DFT results

| Crystal | Space group | Functional | Theoretical bandgap energy [eV] |
|---|---|---|---|
| Sn(CN2)2 | Pbcn | HSE06 | 3.75 |